Calculated properties

With HSE06, we obtain for Cu₂SiTe₃ (Cc) an electron Fermi-surface complexity factor calculated with the HSE06 hybrid functional of 1.1, a minimum eigenvalue of the electron effective mass tensor at the HSE06 level of 0.24 m_0, a m_e* (HSE06, heaviest direction) of 0.66 m_0, a min[E_CB2(k) − E_CB1(k)] for k near the CBM (HSE06) of 0.14 eV, an assured N_v*K* for electrons (HSE06) of 1.1 and an assured conduction-band density of states effective mass at the HSE06 level of 0.40 m_0.